Computed values

We ran DFT-r2SCAN on cadmium nitride (Cd₃N₂) (No. 12) and found that its V/N is 15.1 Å^3/atom.
When SrN₃I (No. 11) is calculated with r2SCAN+D3(BJ), the V/N is 20.3 Å^3/atom.
When Sr₄TeSe₃ (No. 166) is calculated with optB88-vdW, the V/N is 32.5 Å^3/atom.
When CuZn₂BS₄ (No. 82) is calculated with SevenNet-l3i5 (machine-learned potential), the V/N is 17.1 Å^3/atom.
We ran r2SCAN+SOC on Hg₅ZnSe₂Te₄ (No. 156) and found that its V/N is 32.0 Å^3/atom.
We ran PET-OMat-S+D3(BJ) (machine-learned potential) on GeSbSe3 (R-3) (+0.5% uniaxial strain along [1-100]) and found that its V/N is 26.0 Å^3/atom.
We ran HSEsol+SOC on Sr₂Ru₄Ge₂AsP (No. 38) (ε_biax = +1% in the (100) plane) and found that its V/N is 18.4 Å^3/atom.
We ran MACE-MPA-0 (machine-learned potential) on InAl₂As₂Sb (No. 8) and found that its V/N is 27.2 Å^3/atom.